A (110)-oriented surface of La3Sn (Pm-3m) was studied in DFT (PBE), where its WF equals 2.77 eV. vacancy (CN = 4 site) neighboring Ti and Y (HfO2 host, Δμ(O) = −3 eV) was studied in r²SCAN (Freysoldt), where its energy depth of the first captured electron equals 1.77 eV, its relaxation energy (1st e⁻) equals 1.01 eV and its U_eff equals 0.522 eV.